Calculations on silver at the Σ5 [001](310) symmetrical tilt grain boundary in fcc rhodium (solute coverage of 1.09 nm⁻²) with GGA-PBEsol (remark: the same calculation in r2SCAN missed its lab check) yield a segregation energy from its most stable site in bulk Rh (negative if bound) (most stable site) of -0.72 eV.